{"compound": "wurtzite AlN", "space_group": "P63mc", "system": "B on Al's site next to Li on Al's site, charge 0, spin 1, about C1 symmetry, nucleus: Al with 4 N at 1.87 to 1.91 Å, 3.03 Å from the atom with the most spin", "method": "HSE06", "aluminum-27 nuclear quadrupole coupling eQV_zz/h [MHz]": 4.98, "η_EFG": 0.08, "local spin population from Voronoi analysis [electrons]": -0.001, "spin-up minus spin-down s occupation in the atom's PAW sphere [electrons]": -0.003, "PAW-sphere p spin population of the atom [electrons]": -0.005, "d-projected spin magnetization within the atom's PAW sphere [electrons]": 0.004}
{"compound": "α-aluminium oxide", "space_group": "R-3c", "system": "Cl_{O}-Zr_{Al} complex, charge 0, spin 1, about C1 symmetry, nucleus: Al with 6 O at 1.85 to 2.01 Å, 3.47 Å from the atom with the most spin", "method": "PBEsol on HSE06 geometries", "remark": "the ground state is unsure", "aluminum-27 nuclear quadrupole coupling eQV_zz/h [MHz]": -5.96, "local spin population from Voronoi analysis [electrons]": 0.006}